Computed values

Formula, System, Functional, Remark, Optical permittivity perpendicular to c, Optical permittivity along c
wurtzite ZnO with Mg on 41.7% of the cation sites, "stress-free, one quasi-random Zn28Mg20O48 cell", DFT (LDA), the same calculation in r2SCAN+rVV10 missed its lab check, 3.84, 3.92